| Crystal | Symmetry | System | Theory | Remark | Result |
|---|---|---|---|---|---|
| rock-salt potassium chloride | Fm-3m | substitutional Te impurity at the Cl site, 1 in 16 | DFT (PBE) | doubtful: it includes the strain energy of another functional's geometry | energy of substitution 3.79 eV |
| magnesium tin nitride | R3m | neutral Mg-on-Sn antisite, 64-atom cell | r2SCAN+D3(BJ)-ATM | - | total spin magnetic moment of the cell 2 μ_B; largest atomic spin magnetic moment 0.639 μ_B |
| CoCu | P-3m1 | - | MACE-MPA-0 (machine-learned potential) | - | elastic tensor component C44 49.06 GPa; Poisson's ratio νH in the Hill approximation 0.325; vL (polycrystal) 5.219 km/s; shear sound speed (polycrystalline) 2.659 km/s; θD from elastic constants 394.1 K |
| MoWS3Se | - | substitutional Sc impurity at the Mo site in a sheet, 25% Sc | HSE06 hybrid DFT | doubtful | E_vac − EF 5.89 eV |
| vacancy-ordered double perovskite rubidium hexabromostannate | - | (111) surface plane, 18.4 Å film | r2SCAN meta-GGA | - | IP 6.62 eV |
| HInO2 | Pmn2_1 | substitutional P impurity at the O site (4-fold site), 1 in 16 | r2SCAN meta-GGA | - | total spin magnetic moment of the cell 1 μ_B; largest atomic spin magnetic moment 0.236 μ_B |
| CdCo2Si | P4/mmm | - | SevenNet-0 (machine-learned potential) | - | elastic tensor component C44 44.57 GPa; Poisson's ratio νH in the Hill approximation 0.361; vL (polycrystal) 5.637 km/s; shear sound speed (polycrystalline) 2.625 km/s; θD from elastic constants 374.4 K |
| GST | Cm | (010) surface plane, 6.0 Å film | PBE+rVV10L | - | electron affinity 3.81 eV |
| Cd2MgPAs | P3m1 | - | PET-OMat-S (machine-learned potential) | without LO-TO splitting | highest-frequency Γ mode without LO–TO splitting 203 cm^-1 |
| Sb4S3Te3 | - | sheet | DFT (PBEsol) | - | a 4.041 Å; b-axis lattice constant 6.976 Å; thickness between the outermost atoms 7.192 Å |
| Al2GaP3 | I-4m2 | (100) surface plane, 5.8 Å film | HSE06@PBE | - | calculated minimum direct band gap 1.357 eV |
| NiCoSi2 | P4/mmm | (110) surface plane, 11.8 Å film | DFT (PBEsol) | - | DOS within ~0.2 eV of EF 0.570 states/eV per atom |